Simulation summary

| Compound | Case | Functional | Remark | Reactive chemisorption energy, gas-phase reference (negative = exothermic) [eV] |
|---|---|---|---|---|
| SiH3(NiPr2) on an initially clean, non-crystalline InGaZnO4 surface | coverage 0.86 per nm², reacted: split into SiC6H16N (on Ga and O) and H (on Zn), 1 Si-H bond opened | rev-vdW-DF2//r2SCAN+rVV10 | not checked against measurements; one small patch, and a learned potential made the glass; other products may be lower | -2.62 |